Computed values

Task: estimate the HSE06 hybrid DFT result for Ge2Si3C3 (space group Pm, #6).
Answer: electronic DOS in a window of about ±0.2 eV centered on the Fermi energy 0.146 states/eV per atom